First-principles data

We ran DFT (PBEsol) on Ca₂CuAg (space group Amm2) and found that its ΔH_f is -0.19 eV atom⁻¹.
We ran r2SCAN+U on CoW₃(PO₄)₆ (space group R3) (remark: the magnetic order is undecided) and found that its magnetization M is 0.03 μ_B/atom.
We ran learned potential, on a structure that it relaxed and DFT didn't on the (100) face of Ti₄VSiSb₂ (space group I4/mcm) (slab: large) and found that its E_ads(H) from an ML potential on its own relaxed geometry without DFT relaxation is -1.06 eV.
We ran DFT (PBEsol) on La₂Al₁₇ (space group R3̄m) and found that its G-modulus is 27 GPa and its elastic modulus is 71 GPa.
When the (100) surface of LiMgBN2 (space group I-4m2) is calculated with r2SCAN meta-GGA, the IP is 4.96 eV.
We ran r2SCAN meta-GGA on Cu₄HfTe₄ (space group I4̄2m) and found that its magnetization M is 0.00 μ_B/atom.
When Ba₅SrO₆ (space group C2/m) is calculated with r2SCAN meta-GGA, the elongation of the equilibrium crystal habit is 1.004, the ECS flatness is 1, the fraction of the Wulff shape covered by the predominant {hkl} family is 67 %, the mean surface energy of the equilibrium morphology is 0.41 J/m^2, the formation energy at a particle size of 5 nm is -2.712 eV atom⁻¹ and the Wadell sphericity of the Wulff polyhedron is 0.81.
When the Ga_Sn defect in SnGe₃O₈ (space group Immm) is calculated with r2SCAN, against HSE06's band edges, the acceptor transition level relative to the valence band maximum is 0.64 eV and the trap depth of the deepest defect level, relative to the nearest band edge is 0.64 eV.
When the (001) face of YIrGe₂ (space group Immm) is calculated with r2SCAN meta-GGA, the WF is 2.74 eV.
We ran r2SCAN+rVV10 on the (100) face of In₂Te₂Se (space group Cc) (remark: may be polar) and found that its γ_surf is 0.50 J/m^2.
We ran r2SCAN meta-GGA on SrPrCuSe3 (space group Pnma) and found that its E_form of the lowest-energy stoichiometric antisite pair is 0.55 eV.
We ran r2SCAN meta-GGA on the (001) face of Zr₄Au₃ (space group I4/mmm) and found that its WF is 4.80 eV.
We ran r2SCAN+rVV10 on Ag₂HgSiSe₄ (space group I4̄) and found that its magnetization M is 0.00 μ_B/atom.
We ran RPBE on the (110) surface of Mn3Si (space group Fm-3m) (slab: large) and found that its RPBE ΔE_ads(*H) is -0.65 eV, its RPBE ΔE_ads(*S) is -2.38 eV and its RPBE adsorption energy of H relative to that of S is 1.73 eV.
When BiSc3S6 (space group Pnma) is calculated with r2SCAN meta-GGA, the ΔH_f is -1.72 eV atom⁻¹.
When the (010) face of Y₂In (space group Pnma) is calculated with r2SCAN meta-GGA, the WF is 3.49 eV.